Computed values

Formula	Symmetry	Method	Remark	Result
Ni<sub>2</sub>Zr<sub>3</sub>Hf	P4mm	DFT (r2SCAN)	-	mass per unit volume 8.607 g/cm³; mean NN distance 2.773 Å; lattice parameter along the a axis 3.212 Å; lattice parameter c 10.65 Å; average distance from the Ni site to its 12 nearest neighbors 2.925 Å
Fe<sub>2</sub>Ba<sub>2</sub>OSe<sub>2</sub>F<sub>2</sub>	I4/mmm	PBEsol+DMFT	-	largest long-lived d-shell local moment in the paramagnetic state 3.820 μB; max. d-shell μ<sub>inst</sub> 3.845 μB
Y6Pd2Li3Ag	I4mm	SCAN	doubtful: it includes the strain energy of another functional's geometry	ΔE<sub>mix</sub> vs. P4/mmm Y<sub>3</sub>PdAg<sub>2</sub> and P4/mmm Y<sub>3</sub>PdLi<sub>2</sub> -18.50 meV/atom
Hg<sub>4</sub>As<sub>5</sub>P<sub>3</sub>	P1	DFT (PBEsol)	doubtful	ε(0) 19.6